Simulation summary

rev-vdW-DF2//r2SCAN+rVV10 gives AlMe2Cl adsorbed on α-cristobalite SiO2(101) with 4.9 OCH3 per nm² (0.61 intact molecules per nm²) (remark: not checked against measurements; distant slab atoms move, so it may depend on the cell's size; counts from the monomer, though the vapour can be largely dimers; at best metastable, as a reacted form is lower in r2SCAN+rVV10) an energy of adsorption, negative when adsorption is favorable of -1.00 eV.

RPBE-D3//r2SCAN+rVV10 predicts that hydroxylated α-Al2O3(0001) (15.3 bridging OH per nm²) with adsorbed PF5 (0.73 intact molecules per nm²) (remark: not checked against measurements; at best metastable, as a reacted form is lower in r2SCAN+rVV10; a bond of the surface opens) has an energy of adsorption, negative when adsorption is favorable of -0.96 eV.

vdW-DF2 predicts that PH3 on the Ru(0001) surface covered by one monolayer of H occupying fcc threefold hollows (0.99 intact molecules per nm²) (remark: not checked against measurements) has an energy of adsorption, negative when adsorption is favorable of -0.20 eV.

rev-vdW-DF2//r2SCAN+rVV10 predicts that SiCl4 adsorbed on Si(100)-(2×1), with one Br on each dimer atom (coverage 0.85 per nm², intact) (remark: not checked against measurements) has an energy of adsorption, negative when adsorption is favorable of -0.27 eV.

rev-vdW-DF2//r2SCAN+rVV10 gives atomic Cl adsorbed on hydroxylated monoclinic HfO2(-111), with 2.3 terminal OH and 2.3 bridging OH per nm² (0.76 adsorbates per nm²) (remark: not checked against measurements) an energy of adsorption, negative when adsorption is favorable of -1.30 eV and an E_ad referenced to 0.5 Cl2 of 0.11 eV.